Calculated properties

β-Si3N4(0001) slab with surface densities of 6.0 nm⁻² for Cl and 6.0 nm⁻² for NH, reaction N-H* + HfCp(NMe2)3 → N-Hf(C5H5)(NMe2)2* + HNMe2 (HfCp(NMe2)3 = (cyclopentadienyl)tris(dimethylamido)hafnium), A = 1.50 nm² per cell
functional: optB88-vdW//r2SCAN+rVV10
remark: r2SCAN+rVV10 missed its lab check on barriers; a higher saddle may lie on the way; an unconfirmed saddle
activation barrier from the adsorbed state: 3.35 eV
ΔE_TS (vs. separated reactants): 2.55 eV

clean (111) facet of Cu, reaction C5H7N2* + H2 → IMe + H* at a full inhibitor layer of 1,3-dimethylimidazol-2-ylidene (bound by IMe → C5H7N2* + ½ H2; 3.4 per nm²), A = 1.48 nm² per cell
functional: r2SCAN+rVV10
remark: this method missed its lab check on layers' densities and losses; a higher saddle may lie on the way
activation barrier from the adsorbed state: 0.76 eV
ΔE_TS (vs. separated reactants): 0.70 eV
maximum activation energy from any minimum along the reaction path: 0.98 eV

amorphous WO3 with 4.1 OH per nm² (a model of tungsten's native oxide), reaction C5H13O3Si* + H* → C5H14O3Si at a full inhibitor layer of trimethoxy(propyl)silane (bound by Si(nPr)(OMe)3 + H* → SiC5H13O2* + CH4O; 2.0 per nm²), 1.46 nm² cell
functional: HSE06-D3(BJ)//r2SCAN+rVV10
remark: r2SCAN+rVV10 missed its lab check on layers' densities and losses; one patch of a glass that a learned potential made; the reference surface relaxed to a lower form
activation energy E_a: 1.90 eV
reaction energy to the adsorbed products: 0.47 eV

hydroxylated (-111) surface of monoclinic ZrO2, with 4.5 bridging OH groups per nm², reaction O-H* + Ru(cymene)(chd) → O-Ru(cymene)(chd·H)* (Ru(cymene)(chd) = (1,3-cyclohexadiene)(p-cymene)ruthenium), A = 1.33 nm² per cell
functional: ωB97M-V//r2SCAN+rVV10
remark: r2SCAN+rVV10 missed its lab check on barriers; a lower path may exist; the saddle may be that of another motion
activation barrier from the adsorbed state: 1.20 eV
ΔE_TS (vs. separated reactants): -0.15 eV

amorphous HfO2 with 6.7 OH/nm², reaction Mo(NMe2)4 → Mo(NMe2)3* + NMe2* (Mo(NMe2)4 = tetrakis(dimethylamido)molybdenum), A = 1.19 nm² per cell
functional: optB88-vdW//r2SCAN+rVV10
remark: r2SCAN+rVV10 missed its lab check on barriers; a lower path may exist; a spin crossing wasn't calculated; a structure isn't fully relaxed; crowded by its periodic images; one patch of a glass that a learned potential made; other bonds change too; the path was followed in a higher electronic state
activation barrier from the adsorbed state: 1.27 eV
ΔE_TS (vs. separated reactants): -0.10 eV

Cu2O(100) with 5.6 bridging OH per nm² (a model of copper's native oxide), carrying the product of O-H* + Ru(acac)2(CO)2 → O-Ru(acac)(CO)2* + Hacac, reaction Ru(acac)(CO)2* + H2 → RuH(CO)2* + Hacac, 1.43 nm² cell
functional: optB88-vdW//r2SCAN+rVV10
remark: not checked against measurements; a lower path may exist; the precursor's own reaction is doubtful; the reference surface relaxed to a lower form; the surface rearranged as it relaxed
activation barrier from the adsorbed state: 1.39 eV
ΔE_TS (vs. separated reactants): 0.86 eV

Si0.5Ge0.5(100)-(2×1), with one H on each dimer atom, reaction Ge-H* + Hf(NEtMe)4 → Ge-Hf(NEtMe)3* + HNEtMe (Hf(NEtMe)4 = tetrakis(ethylmethylamido)hafnium), 1.22 nm² cell
functional: optB88-vdW//r2SCAN+rVV10
remark: r2SCAN+rVV10 missed its lab check on barriers; crowded by its periodic images; one random arrangement of the alloy
activation barrier from the adsorbed state: 0.30 eV
ΔE_TS (vs. separated reactants): -0.79 eV

clean (0001) facet of Co, reaction C4H7O* → C3H7* + CO* at a full inhibitor layer of butanal (bound by butanal → C4H7O* + ½ H2; 6.1 per nm²), A = 1.47 nm² per cell
functional: r2SCAN+rVV10
remark: this method missed its lab check on layers' densities and losses
activation energy E_a: 1.20 eV

clean (0001) facet of Ru, reaction Ir(MeCp)(chd) → Ir(chd)* + MeCp* (Ir(MeCp)(chd) = (1,3-cyclohexadiene)(methylcyclopentadienyl)iridium), A = 1.01 nm² per cell
functional: r2SCAN+rVV10
remark: this method missed its lab check on barriers; a higher saddle may lie on the way; crowded by its periodic images; the adsorbed molecule has a nearly broken bond
activation barrier from the adsorbed state: 0.34 eV

bare (100) face of TiN, reaction C3H7Cl2Si* + H2 → C3H8Cl2Si + H* at a full inhibitor layer of trichloro(propyl)silane (bound by Si(nPr)Cl3 → SiC3H7Cl2* + Cl*; 1.7 per nm²), A = 1.78 nm² per cell
functional: r2SCAN+rVV10
remark: this method missed its lab check on layers' densities and losses
activation barrier from the adsorbed state: 1.30 eV
ΔE_TS (vs. separated reactants): 0.98 eV
reaction energy before product desorption, relative to the separated reactants: 0.46 eV
ΔE_rxn (separated reactants → separated products): 1.97 eV
desorption energy E_des of the gas-phase product: 1.51 eV

bare W(110), reaction CHO2* + H2 → HCOOH + H* at a full inhibitor layer of HCOOH (bound by HCOOH → CHO2* + ½ H2; 7.4 per nm²), 1.48 nm² cell
functional: RPBE//r2SCAN+rVV10
remark: r2SCAN+rVV10 missed its lab check on layers' densities and losses; a higher saddle may lie on the way
activation barrier from the adsorbed state: 0.95 eV
ΔE_TS (vs. separated reactants): 0.98 eV

GaN(0001), with OH on three in four of the top Ga atoms and H2O on the rest, reaction Ru(tmm)(CO)3 → Ru(tmm)(CO)2* + CO (Ru(tmm)(CO)3 = tricarbonyl(trimethylenemethane)ruthenium), 1.05 nm² cell
functional: HSE06-D3(BJ)//r2SCAN+rVV10
remark: r2SCAN+rVV10 missed its lab check on barriers; the polar slab has an unscreened field; the slab has a lower form
activation barrier from the adsorbed state: 1.72 eV
ΔE_TS (vs. separated reactants): 1.18 eV

amorphous Al2O3 with 7.2 OH/nm², reaction Si2H6 → SiH2(SiH3)* + H* (with one of the surface's OH pulled off it and onto the Si, so that the unit has no bond to the surface), A = 1.11 nm² per cell
functional: ωB97M-V//r2SCAN+rVV10
remark: r2SCAN+rVV10 missed its lab check on barriers; a lower path may exist; includes a surface proton's move; one patch of a glass that a learned potential made; the saddle may be that of another motion; the slab has a lower form
activation barrier from the adsorbed state: 1.59 eV

α-cristobalite SiO2(101) surface with 4.9 Cl atoms per nm², reaction MoOCl4 → MoOCl3* + Cl* (opening one of the surface's Si-O bonds), A = 1.63 nm² per cell
functional: rev-vdW-DF2//r2SCAN+rVV10
remark: r2SCAN+rVV10 missed its lab check on barriers; a lower path may exist
activation barrier from the adsorbed state: 3.43 eV
ΔE_TS (vs. separated reactants): 3.02 eV

clean (111) facet of Pt, reaction Hf(MeCp)2Me(OMe) → C14H19HfO* + H* (by C-H scission; Hf(MeCp)2Me(OMe) = methoxo(methyl)bis(methylcyclopentadienyl)hafnium), A = 1.07 nm² per cell
functional: r2SCAN+rVV10
remark: this method missed its lab check on barriers; its electronic state is in doubt
activation barrier from the adsorbed state: 0.78 eV
ΔE_TS (vs. separated reactants): -1.34 eV

bare NiAl(110), reaction HfCp(NMe2)3 → Hf(C5H5)(NMe2)2* + NMe2* (HfCp(NMe2)3 = (cyclopentadienyl)tris(dimethylamido)hafnium), 0.92 nm² cell
functional: rev-vdW-DF2//r2SCAN+rVV10
remark: r2SCAN+rVV10 missed its lab check on barriers; crowded by its periodic images; the saddle may be that of another motion
activation barrier from the adsorbed state: 0.58 eV
ΔE_TS (vs. separated reactants): -0.68 eV

wurtzite-type CoO(0001) surface with a bridging OH coverage of 5.7 nm⁻² (model of the native oxide of Co), reaction C2H5O* → C2H4 + OH* at a full inhibitor layer of ethanol (bound by EtOH + OH* → C2H5O* + H2O; 5.7 per nm²), A = 1.40 nm² per cell
functional: r2SCAN+rVV10
remark: this method missed its lab check on layers' densities and losses; the initial surface has a lower form; the reference surface relaxed to a lower form
activation energy E_a: 1.98 eV
reaction energy to the adsorbed products: 0.14 eV
reaction energy after desorption of the gaseous product: 1.05 eV

Cl-passivated Si(100)-2×1 with each dimer atom bonded to one Cl, reaction RuCp2 → Ru(C5H5)* + C5H5* (opening one of the surface's Si-Si bonds; RuCp2 = bis(cyclopentadienyl)ruthenium), A = 1.18 nm² per cell
functional: rev-vdW-DF2//r2SCAN+rVV10
remark: r2SCAN+rVV10 missed its lab check on barriers
activation barrier from the adsorbed state: 3.55 eV
ΔE_TS (vs. separated reactants): 3.06 eV

0.50 ML O/Mo(110) in the (2×1) phase (3-fold hollow sites), reaction Ru(tmm)(CO)3 → C7H5O3Ru* + H* (by C-H scission, on the surface's metal atoms; Ru(tmm)(CO)3 = tricarbonyl(trimethylenemethane)ruthenium), A = 1.12 nm² per cell
functional: RPBE//r2SCAN+rVV10
remark: r2SCAN+rVV10 missed its lab check on barriers; a lower, reacted state exists; the saddle may be that of another motion
activation barrier from the adsorbed state: 0.41 eV

disordered RuO2 layer on Ru(0001), with 3.8 OH per nm² (a model of ruthenium's native oxide), reaction Ru(acac)3 → C15H20O6Ru* + H* (by C-H scission; Ru(acac)3 = tris(acetylacetonato)ruthenium), A = 1.57 nm² per cell
functional: optB88-vdW//r2SCAN+rVV10
remark: r2SCAN+rVV10 missed its lab check on barriers; its electronic state is in doubt; one patch of a glass that a learned potential made
activation barrier from the adsorbed state: 1.25 eV
ΔE_TS (vs. separated reactants): -0.54 eV

bare TiC(100), reaction Ru(tmm)(CO)3 → C7H5O3Ru* + H* (by C-H scission; Ru(tmm)(CO)3 = tricarbonyl(trimethylenemethane)ruthenium), 1.21 nm² cell
functional: optB88-vdW//r2SCAN+rVV10
remark: r2SCAN+rVV10 missed its lab check on barriers; a lower, reacted state exists
activation barrier from the adsorbed state: 1.67 eV

bare cubic TaN(100), distorted, reaction aniline → NHPh* + H* (by N-H scission, with the H going to the surface's N), 1.54 nm² cell
functional: RPBE//r2SCAN+rVV10
remark: r2SCAN+rVV10 missed its lab check on barriers; a structure isn't fully relaxed; its electronic state is in doubt; the ideal slab's distortion is peculiar to this cell
activation barrier from the adsorbed state: 1.00 eV
ΔE_TS (vs. separated reactants): 0.73 eV

amorphous MoO3 slab with a surface OH density of 4.1 per nm², modeling the native oxide on molybdenum, reaction O-[C4H12NSi]* + MoCl5 → O-MoCl4* + [C4H12NSi]Cl at a full inhibitor layer of bis(dimethylamino)dimethylsilane (bound by SiMe2(NMe2)2 + H* → SiC4H12N* + C2H7N; 2.0 per nm²), A = 1.46 nm² per cell
functional: optB88-vdW//r2SCAN+rVV10
remark: not checked against measurements; a structure isn't fully relaxed; one patch of a glass that a learned potential made
activation barrier from the adsorbed state: 0.79 eV